Computed values

TASK predicts that interstitial H near the interface of Al2O3 on cation-terminated In0.5Ga0.5As(001) (0.6 Å into the amorphous Al2O3 from interface 1, the upper cation-terminated (001) face of In0.5Ga0.5As against Al2O3, bonded to 1 O at charge +1, bonded to 1 O at charge -1) (remark: one site in one model; one charge is only metastable; includes a wider rearrangement of the stack; the H stays a proton, with its electrons on the stack's own atoms; the same calculation in HSE06 missed its lab check) has a transition level above valence band of In0.5Ga0.5As (+1/-1) of 1.17 eV.
optB88-vdW on rev-vdW-DF2 geometries predicts that an ordered monolayer of the alcohol C10H5F17O (R-OH → RO* + H*, R = 1H,1H,2H,2H-perfluorodecyl, H* on a surface anion) on clean (001) surface of monoclinic ZrO$_{2}$ (2-molecule cell, 2.48 molecules/nm²) (remark: not checked against measurements; the surface may rebuild to a lower form) has a reaction energy per molecule (from the uncoated surface and the gas, negative if favourable) of -3.24 eV.
hybrid DFT (HSE06) predicts that a vacancy–S defect pair (VIn–SP) in zinc-blende indium phosphide (F$\bar{4}$3m) (minimum-energy configuration at every charge state) (remark: the spin is unsure) has a transition level above valence band (0/-1) of 0.42 eV, a pressure coefficient of the transition level's height above the valence band (0/-1) of -43 meV/GPa and a pressure coefficient of the transition level's depth below the conduction band (0/-1) of 132 meV/GPa.
r2SCAN+rVV10 gives the reaction Ti-O + NH3 → Ti-NH2 + H-O of one molecule with one Ti-O bond in SrTiO$_{3}$ (amorphous) (at one 1.78 Å bond picked as typical, with the attacked Ti bonded to 4 O, and the leaving O to 1 Ti and 3 Sr at angles of 99°, 108° and 133° to the bond, with the molecule beside it, before it reacts) (remark: a learned potential made the glass; other bonds change too) a distance from the attacked Ti to the leaving O of 1.78 Å, a distance from the attacked Ti to the molecule's N of 3.85 Å, a distance from the molecule's N to the transferred H of 1.02 Å and a distance from the leaving O to the transferred H of 3.65 Å.
RPBE on rescaled rev-vdW-DF2 geometries predicts that substitutional Co at a site 0.3 Å below the Ru(10$\bar{1}$1) surface (remark: the same calculation in rev-vdW-DF2 missed its lab check on pure metals; reference state: a lower magnetic state may have been missed) has a segregation energy (from the like site 4.4 Å deep, negative if this site is favored) of -0.31 eV.
TASK predicts that interstitial O near the interface of Al2O3 on Al0.25Ga0.75N(0001) (3.8 Å into the amorphous Al2O3 from interface 1, the Ga face, (0001), of Al0.25Ga0.75N against Al2O3, bonded to 2 Al + 1 O at charge 0, bonded to 3 Al at charge -2) (remark: one site in one model; a metastable level in HSE06; the same calculation in HSE06 missed its lab check) has a transition level above valence band of Al0.25Ga0.75N (0/-1) of 0.85 eV and a transition level above valence band of Al0.25Ga0.75N (-1/-2) of 0.74 eV.
r2SCAN on HSE06 geometries gives a Fe substitutional (FeC) in diamond (carbon) (charge +1, spin 1/2, about D2d symmetry, nucleus: C with 4 C at 1.54 to 1.55 Å, 2.96 Å from the atom with the most spin, mean of 12 alike) (remark: in a test radical the isotropic part was over 25% off the all-electron value) an isotropic ¹³C hyperfine coupling a of -1.41 MHz and an axial ¹³C hyperfine coupling b (A∥ = a + 2b) of 0.86 MHz.
r2SCAN ΔSCF gives a scandium–oxygen divacancy (VSc–VO) in cubic scandium oxide (charge -3, on the Sc site with 6 O at 2.12 Å, atom: Sc with 5 O at 2.06 to 2.22 Å, 2.1 Å from the defect) (remark: such values missed their lab check, which had only other elements) a core-level Sc 2p binding-energy shift (relative to the same site in the perfect crystal) of -2.38 eV, a core-level Sc 2p binding-energy shift (relative to the mean over Sc's sites in the perfect crystal) of -2.41 eV, an initial-state part of the Sc 2p shift (relative to the same site in the perfect crystal) of -1.24 eV and a final-state (screening) part of the Sc 2p shift (relative to the same site in the perfect crystal) of -1.14 eV.
RPBE//rev-vdW-DF2 predicts that the reaction (CH3)2NNH2* → N(CH3)2* + NH2* on Mo(110) precovered with 2.3 (EtCp) per nm² (1.75 nm² cell) (remark: the reactant is unbound in this method, so this means little) has an activation barrier from the adsorbed reactant of 0.74 eV.
ωB97M-V//r2SCAN+rVV10 predicts that SiMe3(NMe2) adsorbed on GaAs(100)-(2×2), ending in As dimers with one H each (coverage 0.78 per nm², intact) (remark: not checked against measurements; at best metastable, as a reacted form is lower in r2SCAN+rVV10) has an adsorption energy (negative if bound) of -0.64 eV.
ωB97M(2) with measured sublimation enthalpies predicts that the reaction Ni(acac)2(g) + 23 O3(g) → Ni(s) + 10 CO2(g) + 23 O2(g) + 7 H2O(g) (acac: acetylacetonate) (remark: the same calculation in ωB97M-V missed its lab check) has a reaction enthalpy at 298 K of -91.90 eV.
ωB97M-V/C-PCM//B3LYP-D4 gives OH⁻-induced splitting of In(OH)$_{2}$(H$_{2}$O)-AsH$_{2}$ (InAs model cluster) at its In–As bond under aqueous conditions (hydrolysis reaction, 6 additional explicit waters, etchant concentration 1 mol/L) (remark: this method missed its lab check; includes the metal's uptake of water; the metal may hold too few waters) a Gibbs energy of the reactant complex relative to the separated reactants (25 °C) of -63.7 kJ/mol, a Gibbs energy of the first transition state relative to the separated reactants (In-As breaks, 25 °C) of 31.6 kJ/mol, a Gibbs energy of the intermediate relative to the separated reactants (with the bond broken and no new group other than water on the metal, 25 °C) of 22.2 kJ/mol, a Gibbs energy of the second transition state relative to the separated reactants (H transfer, 25 °C) of 32.7 kJ/mol and a Gibbs energy of the product complex relative to the separated reactants (25 °C) of -1.4 kJ/mol.